With r²SCAN, we obtain for ordered ScSe0.5Te0.5 (R3m) a density of states within about 0.2 eV of the Fermi level of 0.654 states/eV per atom, a mean Fermi velocity of 2.855 10⁵ m/s, a Drude plasma energy (mean over directions) of 2.509 eV, a Drude plasma energy (in the basal plane) of 2.748 eV, a Drude plasma energy (along c) of 1.942 eV and a resistivity times mean free path, ρλ (mean over directions) of 26.00 10⁻¹⁶ Ω m².
Calculations on CGeSi (P3m1) ([0001] axis strained uniaxially by -3%) with GFN1-xTB (tight binding) yield a density of states within about 0.2 eV of the Fermi level of 0.162 states/eV per atom, an energy relative to the unstrained cell of 9.737 meV/atom and a uniaxial stress, positive in tension of -6.922 GPa.
Calculations on BiCu3S4 (P-43m) with GGA-PBEsol yield a density of states within about 0.2 eV of the Fermi level of 0.601 states/eV per atom, a shear modulus (Hill average) of 16.20 GPa, a Young's modulus (Hill average) of 45.50 GPa, an elastic constant C11 of 97.79 GPa, an elastic constant C12 of 69.67 GPa and an elastic constant C44 of 17.81 GPa.
With rVV10, we obtain for CrZrCN (R3m) (remark: not the ground state) a density of states within about 0.2 eV of the Fermi level of 0.500 states/eV per atom, a mean Fermi velocity of 3.096 10⁵ m/s, a spin polarisation near the Fermi level of 55.38 % and a largest spin moment on one atom of 2.380 μB.
Calculations on NbNiCu2 (P4mm) with r2SCAN-L yield a density of states within about 0.2 eV of the Fermi level of 0.573 states/eV per atom and a mean Fermi velocity of 4.272 10⁵ m/s.
Calculations on Cu2Sb-type manganese aluminum germanide (P4/nmm) (under 5 GPa) with HSE06 yield a density of states within about 0.2 eV of the Fermi level of 0.307 states/eV per atom, a spin polarisation near the Fermi level of -36.32 % and a largest spin moment on one atom of 3.657 μB. Experiment gives MnAlGe (Cu2Sb type, P4/nmm) at ambient pressure an ordered moment of 1.7 μB (for Mn, M(I) site).
With r²SCAN, we obtain for BaAuCu (P-6m2) a density of states within about 0.2 eV of the Fermi level of 0.366 states/eV per atom, a mean Fermi velocity of 6.013 10⁵ m/s, a Drude plasma energy (mean over directions) of 4.005 eV, a Drude plasma energy (in the basal plane) of 4.371 eV, a Drude plasma energy (along c) of 3.149 eV and a resistivity times mean free path, ρλ (mean over directions) of 22.66 10⁻¹⁶ Ω m².
Calculations on IrMgPtZn (F-43m) with rMS-RPBEl yield a density of states within about 0.2 eV of the Fermi level of 0.278 states/eV per atom and a mean Fermi velocity of 9.057 10⁵ m/s.
With GGA-PBEsol, we obtain for VAu3 (Pm-3m) a density of states within about 0.2 eV of the Fermi level of 0.902 states/eV per atom, a mean Fermi velocity of 2.869 10⁵ m/s, a spin polarisation near the Fermi level of 41.60 %, a shear modulus (Hill average) of 23.80 GPa, a Young's modulus (Hill average) of 68.05 GPa and an elastic constant C11 of 175.4 GPa.
Calculations on AlFe3V2 (P4/mmm) with WC yield a density of states within about 0.2 eV of the Fermi level of 0.778 states/eV per atom, a spin polarisation near the Fermi level of 60.28 % and a largest spin moment on one atom of 1.127 μB.
With GGA-PBEsol, we obtain for MgRh2W (P4/mmm) (+3% (100) biaxial strain) a density of states within about 0.2 eV of the Fermi level of 0.667 states/eV per atom and a mean in-plane stress, positive in tension of 8.887 GPa.
Calculations on LaZnAl (Imma) with HSE06 yield a density of states within about 0.2 eV of the Fermi level of 0.463 states/eV per atom.
Calculations on Ca2La4Mn2NO (I4/mmm) with LDA yield a density of states within about 0.2 eV of the Fermi level of 1.193 states/eV per atom, a spin polarisation near the Fermi level of -24.21 % and a largest spin moment on one atom of 3.733 μB.
With r²SCAN, we obtain for In3S (R-3m) a density of states within about 0.2 eV of the Fermi level of 0.318 states/eV per atom, a mean Fermi velocity of 9.210 10⁵ m/s, a Drude plasma energy (mean over directions) of 5.654 eV, a Drude plasma energy (along c) of 5.581 eV, a resistivity times mean free path, ρλ (mean over directions) of 15.46 10⁻¹⁶ Ω m² and a resistivity times mean free path, ρλ (in the basal plane) of 15.69 10⁻¹⁶ Ω m².
With WC, we obtain for HfZrAl2 (Amm2) a density of states within about 0.2 eV of the Fermi level of 0.662 states/eV per atom and a mean Fermi velocity of 4.227 10⁵ m/s.
Calculations on C2Mo2TaV (Cm) with GGA-PBEsol yield a density of states within about 0.2 eV of the Fermi level of 0.652 states/eV per atom, a shear modulus (Hill average) of 67.33 GPa, a Young's modulus (Hill average) of 185.8 GPa, a Drude plasma energy (mean over directions) of 4.473 eV, a resistivity times mean free path, ρλ (mean over directions) of 10.23 10⁻¹⁶ Ω m² and a Poisson's ratio (Hill average) of 0.380.
Calculations on 3R-tantalum disulfide (+1% (0001) biaxial strain) with optB88-vdW yield a density of states within about 0.2 eV of the Fermi level of 0.842 states/eV per atom, a mean Fermi velocity of 2.391 10⁵ m/s, an energy relative to the unstrained cell of 2.901 meV/atom and a mean in-plane stress, positive in tension of 2.493 GPa.
Calculations on AuBi3Ni (P21/m) (+4.5% shear, axes [010] and [001]) with HSE06 yield a density of states within about 0.2 eV of the Fermi level of 0.361 states/eV per atom, an energy relative to the unstrained cell of 1.428 meV/atom and a shear stress of 0.468 GPa.
Calculations on NiSn2 (Fm-3m) with GGA-PBEsol yield a density of states within about 0.2 eV of the Fermi level of 0.389 states/eV per atom, a shear modulus (Hill average) of 34.97 GPa, a Young's modulus (Hill average) of 93.50 GPa, a Poisson's ratio (Hill average) of 0.337, a longitudinal speed of sound in a polycrystal of 4.146 km/s and a transverse speed of sound in a polycrystal of 2.056 km/s.
With r²SCAN, we obtain for trititanium aluminide (Pmmn) a density of states within about 0.2 eV of the Fermi level of 0.816 states/eV per atom.
With r²SCAN, we obtain for Au3CdY4 (P4/mmm) (at the lattice parameters of Y4Au3Zn) a density of states within about 0.2 eV of the Fermi level of 0.548 states/eV per atom.
With r²SCAN, we obtain for vanadium disilicide (Fddd) (-1.5% (100) biaxial strain) a density of states within about 0.2 eV of the Fermi level of 0.440 states/eV per atom, an energy relative to the unstrained cell of 8.242 meV/atom and a mean in-plane stress, positive in tension of -7.284 GPa.
With GGA-PBEsol, we obtain for γ-titanium aluminide (+2.4% shear, axes [001] and [110]) a density of states within about 0.2 eV of the Fermi level of 0.925 states/eV per atom, a mean Fermi velocity of 3.616 10⁵ m/s, an energy relative to the unstrained cell of 3.426 meV/atom and a shear stress of 2.894 GPa.
Calculations on HfNb3P4 (Pm-3m) with r2SCAN+rVV10+SOC (remark: doubtful) yield a density of states within about 0.2 eV of the Fermi level of 0.737 states/eV per atom.
Calculations on Ir3V (Pm-3m) with optB88-vdW yield a density of states within about 0.2 eV of the Fermi level of 0.566 states/eV per atom and a mean Fermi velocity of 4.731 10⁵ m/s.
With HISS+SOC, we obtain for MgZr3 (Pm-3m) a density of states within about 0.2 eV of the Fermi level of 0.758 states/eV per atom.
With HSE06, we obtain for Mo3Rh (Fm-3m) a density of states within about 0.2 eV of the Fermi level of 1.491 states/eV per atom and a mean Fermi velocity of 3.021 10⁵ m/s.
Calculations on GeNi4Y (Cmmm) with MS1 yield a density of states within about 0.2 eV of the Fermi level of 0.632 states/eV per atom.
With LDA, we obtain for Ir2TaV5 (P-4m2) a density of states within about 0.2 eV of the Fermi level of 0.692 states/eV per atom.
With optPBE-vdW, we obtain for CrB-type YSi (Cmcm) (-4.5% uniaxial strain along [010], other dimensions held) a density of states within about 0.2 eV of the Fermi level of 0.523 states/eV per atom, a mean Fermi velocity of 4.357 10⁵ m/s, an energy relative to the unstrained cell of 31.31 meV/atom and a uniaxial stress, positive in tension of -10.68 GPa.
Calculations on V4WZr (F-43m) with HSE03 yield a density of states within about 0.2 eV of the Fermi level of 1.178 states/eV per atom.
Calculations on Sc2ZrRu3Si3 (Amm2) with GGA-PBEsol yield a density of states within about 0.2 eV of the Fermi level of 0.362 states/eV per atom, a shear modulus (Hill average) of 100.8 GPa, a Young's modulus (Hill average) of 255.2 GPa, a Poisson's ratio (Hill average) of 0.266, a longitudinal speed of sound in a polycrystal of 6.781 km/s and a transverse speed of sound in a polycrystal of 3.827 km/s.